First-principles data

*Ta(CH3O)2(NH) + *H → *Ta(CH3O)(NH) + *CH3OH step over N-terminated ε-phase TaN(10-11) / harmonic transition-state theory on r²SCAN+rVV10//rev-vdW-DF2 (remark: the same calculation in rev-vdW-DF2 missed its lab check on barriers; the saddle is only one stage's, and another may be higher; DFT didn't follow the whole path) / 200 °C forward rate constant per site at unit coverages, log10(k/s⁻¹) -20.2 / 300 °C forward rate constant per site at unit coverages, log10(k/s⁻¹) -14.2 / 400 °C forward rate constant per site at unit coverages, log10(k/s⁻¹) -10.0 / common logarithm of the rate constant of the back reaction in s⁻¹ per site, at 300 °C and unit coverages 3.4
MoO(C2H5)F3(a) → MoOF3(a) + C2H5(a) on the molybdenum (110) surface / harmonic transition-state theory on rev-vdW-DF2 (remark: this method missed its lab check on barriers) / log10 of the rate constant of the forward reaction in s⁻¹ at 200 °C 8.3 / log10 of the rate constant of the forward reaction in s⁻¹ at 300 °C 9.1 / log10 of the rate constant of the forward reaction in s⁻¹ at 400 °C 9.7 / common logarithm of the rate constant of the back reaction in s⁻¹ per site, at 300 °C and unit coverages 3.1
SiH2N(C(CH3)(NCH3))(CH3)_ad → Me-amd_ad + SiH2_ad at the (100) surface of Ni2Si (δ phase, Ni-terminated, b < a < c), Me-amd: N,N'-dimethylacetamidinate / harmonic transition-state theory on rev-vdW-DF2 (remark: this method missed its lab check on barriers; no saddle was found on the path) / log10 of the rate constant of the forward reaction in s⁻¹ at 200 °C 8.9 / log10 of the rate constant of the forward reaction in s⁻¹ at 300 °C 9.9 / log10 of the rate constant of the forward reaction in s⁻¹ at 400 °C 10.6 / common logarithm of the rate constant of the back reaction in s⁻¹ per site, at 300 °C and unit coverages 11.5
CH3N(C)CHCN(CH)CH3* + O* -> CH3N(C)CHCN(C)CH3* + OH* on Co (0001) / harmonic transition-state theory on optB88-vdW//rev-vdW-DF2 (remark: the same calculation in rev-vdW-DF2 missed its lab check on barriers) / 200 °C forward rate constant per site at unit coverages, log10(k/s⁻¹) 2.3 / 300 °C forward rate constant per site at unit coverages, log10(k/s⁻¹) 4.1 / 400 °C forward rate constant per site at unit coverages, log10(k/s⁻¹) 5.4 / common logarithm of the rate constant of the back reaction in s⁻¹ per site, at 300 °C and unit coverages 3.7
RhCl(PF3)(ads) → Rh(PF3)(ads) + Cl(ads) on RhAl(110) with mixed Al/Rh termination / harmonic transition-state theory on rev-vdW-DF2 (remark: this method missed its lab check on barriers; the saddle has no imaginary mode on a rigid slab) / log10 of the rate constant of the forward reaction in s⁻¹ at 200 °C 8.8 / log10 of the rate constant of the forward reaction in s⁻¹ at 300 °C 9.5 / log10 of the rate constant of the forward reaction in s⁻¹ at 400 °C 9.9 / common logarithm of the rate constant of the back reaction in s⁻¹ per site, at 300 °C and unit coverages 10.7
the reaction cyclo[CH(O)CHCHCHCHCH]* → cyclo[CCHCH(O)CHCHCH]* + H* on Ru(0001) / harmonic transition-state theory on RPBE//rev-vdW-DF2 / log10 of the rate constant of the forward reaction in s⁻¹ at 200 °C 5.0 / log10 of the rate constant of the forward reaction in s⁻¹ at 300 °C 6.5 / log10 of the rate constant of the forward reaction in s⁻¹ at 400 °C 7.5 / common logarithm of the rate constant of the back reaction in s⁻¹ per site, at 300 °C and unit coverages 8.7
the reaction Al(CH3)2ClI* + Cu* → Al(CH3)ClI* + Cu(CH3)* on Al-terminated θ-CuAl2(001) / harmonic transition-state theory on optB88-vdW//rev-vdW-DF2 (remark: the same calculation in rev-vdW-DF2 missed its lab check on barriers; the surface itself rearranges; the path may rise further; only an estimate, as no saddle converged) / 200 °C forward rate constant per site at unit coverages, log10(k/s⁻¹) 6.8 / 300 °C forward rate constant per site at unit coverages, log10(k/s⁻¹) 7.8 / 400 °C forward rate constant per site at unit coverages, log10(k/s⁻¹) 8.4
dissociation of adsorbed SiCl3F into SiCl3* and F* on Si-terminated TaSi2(10-12) / harmonic transition-state theory on rev-vdW-DF2 (remark: this method missed its lab check on barriers; the saddle is mainly another motion than the bond's breaking) / log10 of the rate constant of the forward reaction in s⁻¹ at 200 °C 5.3 / log10 of the rate constant of the forward reaction in s⁻¹ at 300 °C 6.5 / log10 of the rate constant of the forward reaction in s⁻¹ at 400 °C 7.3 / common logarithm of the rate constant of the back reaction in s⁻¹ per site, at 300 °C and unit coverages 2.4 / log10 of the reaction probability per incident gas molecule at 300 °C -6.5
CH2NCH_ads → CHNCH_ads + H_ads on silicon-terminated tetragonal MoSi2(112) / harmonic transition-state theory on r²SCAN+rVV10//rev-vdW-DF2 (remark: the same calculation in rev-vdW-DF2 missed its lab check on barriers; the surface itself rearranges; the barrier may be too low, as DFT didn't follow the whole path) / log10 of the rate constant of the forward reaction in s⁻¹ at 200 °C 0.0 / log10 of the rate constant of the forward reaction in s⁻¹ at 300 °C 2.3 / log10 of the rate constant of the forward reaction in s⁻¹ at 400 °C 3.9 / common logarithm of the rate constant of the back reaction in s⁻¹ per site, at 300 °C and unit coverages 3.9
reaction O2* → 2 O* on Ir(111) precovered with 1.9 (MeCp) per nm², 1.61 nm² surface supercell / harmonic transition-state theory on optB88-vdW//rev-vdW-DF2 (remark: the same calculation in rev-vdW-DF2 missed its lab check on clean surfaces' barriers) / log10 of the rate constant of the forward reaction in s⁻¹ at 200 °C 12.5 / log10 of the rate constant of the forward reaction in s⁻¹ at 300 °C 12.6 / log10 of the rate constant of the forward reaction in s⁻¹ at 400 °C 12.7 / common logarithm of the rate constant of the back reaction in s⁻¹ per site, at 300 °C and unit coverages -6.9
CH3NC(a) → CH2NC(a) + H(a) on the Cu(111) facet / harmonic transition-state theory on RPBE//rev-vdW-DF2 / log10 of the rate constant of the forward reaction in s⁻¹ at 200 °C -3.8 / log10 of the rate constant of the forward reaction in s⁻¹ at 300 °C -1.0 / log10 of the rate constant of the forward reaction in s⁻¹ at 400 °C 0.9 / common logarithm of the rate constant of the back reaction in s⁻¹ per site, at 300 °C and unit coverages 5.8
CH3CCHC(CH2)O(ads) → CH3CCHCCH2(ads) + O(ads) on NiSi(111) with mixed Ni/Si termination / harmonic transition-state theory on rev-vdW-DF2 (remark: this method missed its lab check on barriers) / log10 of the rate constant of the forward reaction in s⁻¹ at 200 °C 2.2 / log10 of the rate constant of the forward reaction in s⁻¹ at 300 °C 4.2 / log10 of the rate constant of the forward reaction in s⁻¹ at 400 °C 5.7 / common logarithm of the rate constant of the back reaction in s⁻¹ per site, at 300 °C and unit coverages -7.8
Al(CH3CH(CH2)CH3)2F* decomposition to Al(CH3CH(CH2)CH3)F* and CH3CH(CH2)CH3* on the Al-terminated (110) surface of Al3Ta / harmonic transition-state theory on rev-vdW-DF2 (remark: this method missed its lab check on barriers) / log10 of the rate constant of the forward reaction in s⁻¹ at 200 °C 7.8 / log10 of the rate constant of the forward reaction in s⁻¹ at 300 °C 8.9 / log10 of the rate constant of the forward reaction in s⁻¹ at 400 °C 9.6 / common logarithm of the rate constant of the back reaction in s⁻¹ per site, at 300 °C and unit coverages 10.0 / log10 of the reaction probability per incident gas molecule at 300 °C 0.0
the reaction H2O* + O* → 2 OH* on Al/Sc-terminated Al3Sc(111) / harmonic transition-state theory on RPBE//rev-vdW-DF2 / 200 °C forward rate constant per site at unit coverages, log10(k/s⁻¹) 6.9 / 300 °C forward rate constant per site at unit coverages, log10(k/s⁻¹) 7.8 / 400 °C forward rate constant per site at unit coverages, log10(k/s⁻¹) 8.5 / common logarithm of the rate constant of the back reaction in s⁻¹ per site, at 300 °C and unit coverages 10.0
CHC(a) → C2(a) + H(a) on the Pt(111) facet / harmonic transition-state theory on r²SCAN+rVV10//rev-vdW-DF2 (remark: the same calculation in rev-vdW-DF2 missed its lab check on barriers) / log10 of the rate constant of the forward reaction in s⁻¹ at 200 °C -1.4 / log10 of the rate constant of the forward reaction in s⁻¹ at 300 °C 1.2 / log10 of the rate constant of the forward reaction in s⁻¹ at 400 °C 3.0 / common logarithm of the rate constant of the back reaction in s⁻¹ per site, at 300 °C and unit coverages 6.3
reaction AlCpCl* → Al(Cp)* + Cl* on Al/Ir-terminated IrAl(110) / harmonic transition-state theory on rev-vdW-DF2 (remark: this method missed its lab check on barriers) / log10 of the rate constant of the forward reaction in s⁻¹ at 200 °C 1.6 / log10 of the rate constant of the forward reaction in s⁻¹ at 300 °C 3.9 / log10 of the rate constant of the forward reaction in s⁻¹ at 400 °C 5.5 / common logarithm of the rate constant of the back reaction in s⁻¹ per site, at 300 °C and unit coverages 9.1
HI(ads) → H(ads) + I(ads) on Rh(111) with 6.0 I atoms per nm² preadsorbed, 1.01 nm² surface supercell / harmonic transition-state theory on rev-vdW-DF2 (remark: this method missed its lab check on clean surfaces' barriers; the saddle is mainly another motion than the bond's breaking) / log10 of the rate constant of the forward reaction in s⁻¹ at 200 °C 11.4 / log10 of the rate constant of the forward reaction in s⁻¹ at 300 °C 11.8 / log10 of the rate constant of the forward reaction in s⁻¹ at 400 °C 12.0 / common logarithm of the rate constant of the back reaction in s⁻¹ per site, at 300 °C and unit coverages 4.1
the reaction Ru(cyclo[CH2CHCHCHCHCH])(CO)3* → Ru(CO)3* + cyclo[CH2CHCHCHCHCH]* on Al-terminated RuAl(100) / harmonic transition-state theory on RPBE//rev-vdW-DF2 / log10 of the rate constant of the forward reaction in s⁻¹ at 200 °C 12.7 / log10 of the rate constant of the forward reaction in s⁻¹ at 300 °C 12.7 / log10 of the rate constant of the forward reaction in s⁻¹ at 400 °C 12.7 / common logarithm of the rate constant of the back reaction in s⁻¹ per site, at 300 °C and unit coverages -7.9
reaction Ti(N(CH3)2)2(NH2)* → Ti(N(CH3)2)2(NH)* + H* on N/Ti-terminated TiN(100) / harmonic transition-state theory on RPBE//rev-vdW-DF2 / log10 of the rate constant of the forward reaction in s⁻¹ at 200 °C 6.5 / log10 of the rate constant of the forward reaction in s⁻¹ at 300 °C 7.6 / log10 of the rate constant of the forward reaction in s⁻¹ at 400 °C 8.4 / common logarithm of the rate constant of the back reaction in s⁻¹ per site, at 300 °C and unit coverages 8.0
reaction Ni(Cp)* + H* → Ni* + CpH* on Ni(111) / harmonic transition-state theory on r²SCAN+rVV10//rev-vdW-DF2 (remark: the same calculation in rev-vdW-DF2 missed its lab check on barriers; a lower path, on which other bonds change too, may exist; only an estimate, as no saddle converged) / 200 °C forward rate constant per site at unit coverages, log10(k/s⁻¹) -3.0 / 300 °C forward rate constant per site at unit coverages, log10(k/s⁻¹) -0.4 / 400 °C forward rate constant per site at unit coverages, log10(k/s⁻¹) 1.5 / common logarithm of the rate constant of the back reaction in s⁻¹ per site, at 300 °C and unit coverages 8.6
Ti(CH3)Cl3(a) → Ti(CH3)Cl2(a) + Cl(a) on the Si-terminated (111) face of TiSi2, Strukturbericht C54 / harmonic transition-state theory on r²SCAN+rVV10//rev-vdW-DF2 (remark: the same calculation in rev-vdW-DF2 missed its lab check on barriers) / log10 of the rate constant of the forward reaction in s⁻¹ at 200 °C 4.6 / log10 of the rate constant of the forward reaction in s⁻¹ at 300 °C 6.1 / log10 of the rate constant of the forward reaction in s⁻¹ at 400 °C 7.1 / log10 of the reaction probability per incident gas molecule at 300 °C -3.0
SiHCl3* → SiHCl2* + Cl* on Si-terminated TiSi(210) (b < c < a) / harmonic transition-state theory on RPBE//rev-vdW-DF2 (remark: the barrier may be too low, as DFT didn't follow the whole path) / log10 of the rate constant of the forward reaction in s⁻¹ at 200 °C 10.3 / log10 of the rate constant of the forward reaction in s⁻¹ at 300 °C 10.7 / log10 of the rate constant of the forward reaction in s⁻¹ at 400 °C 11.0 / common logarithm of the rate constant of the back reaction in s⁻¹ per site, at 300 °C and unit coverages 4.9 / log10 of the reaction probability per incident gas molecule at 300 °C -4.5
C2H2* → 2 CH* on Si-terminated CoSi2(111) / harmonic transition-state theory on RPBE//rev-vdW-DF2 (remark: the saddle has no imaginary mode on a rigid slab) / log10 of the rate constant of the forward reaction in s⁻¹ at 200 °C -7.1 / log10 of the rate constant of the forward reaction in s⁻¹ at 300 °C -3.5 / log10 of the rate constant of the forward reaction in s⁻¹ at 400 °C -1.0 / common logarithm of the rate constant of the back reaction in s⁻¹ per site, at 300 °C and unit coverages 13.1 / log10 of the reaction probability per incident gas molecule at 300 °C -5.3
dissociation of Mo(C6H6)(NH3)* into Mo(C6H6)* and NH3* on Mo/N-terminated β-Mo2N(001) / harmonic transition-state theory on RPBE//rev-vdW-DF2 (remark: close to its periodic image, so may depend on the cell's size) / log10 of the rate constant of the forward reaction in s⁻¹ at 200 °C 4.4 / log10 of the rate constant of the forward reaction in s⁻¹ at 300 °C 5.8 / log10 of the rate constant of the forward reaction in s⁻¹ at 400 °C 6.8
dissociation of adsorbed AlClI into AlI* and Cl* on Al-terminated Al3Ti(110) / harmonic transition-state theory on rev-vdW-DF2 (remark: this method missed its lab check on barriers) / log10 of the rate constant of the forward reaction in s⁻¹ at 200 °C 8.2 / log10 of the rate constant of the forward reaction in s⁻¹ at 300 °C 9.0 / log10 of the rate constant of the forward reaction in s⁻¹ at 400 °C 9.5 / common logarithm of the rate constant of the back reaction in s⁻¹ per site, at 300 °C and unit coverages 12.3
the reaction IrH(PF3)4* → Ir(PF3)4* + H* on Si-terminated IrSi(011) (axes b < a < c) / harmonic transition-state theory on rev-vdW-DF2 (remark: this method missed its lab check on barriers; the barrier may be too low, as DFT didn't follow the whole path) / log10 of the rate constant of the forward reaction in s⁻¹ at 200 °C 10.6 / log10 of the rate constant of the forward reaction in s⁻¹ at 300 °C 11.0 / log10 of the rate constant of the forward reaction in s⁻¹ at 400 °C 11.3 / common logarithm of the rate constant of the back reaction in s⁻¹ per site, at 300 °C and unit coverages 6.8 / log10 of the reaction probability per incident gas molecule at 300 °C -0.5
reaction Al(C2H5)3* + Ti(N(CH3)2)2Cl2* → Al(C2H5)3Cl* + Ti(N(CH3)2)2Cl* on Al-terminated γ-TiAl(110) / harmonic transition-state theory on r²SCAN+rVV10//rev-vdW-DF2 (remark: the same calculation in rev-vdW-DF2 missed its lab check on barriers; close to its periodic image, so may depend on the cell's size; the slab's lower magnetic state isn't used; further bonds break past the saddle) / 200 °C forward rate constant per site at unit coverages, log10(k/s⁻¹) 1.4 / 300 °C forward rate constant per site at unit coverages, log10(k/s⁻¹) 3.4 / 400 °C forward rate constant per site at unit coverages, log10(k/s⁻¹) 4.8 / common logarithm of the rate constant of the back reaction in s⁻¹ per site, at 300 °C and unit coverages 4.2